| formula | space group | theory | energy relative to the R3m phase [meV/atom] |
|---|---|---|---|
| SiC | P63/mmc | PET-OMAD-S (machine-learned potential) | 725.2 |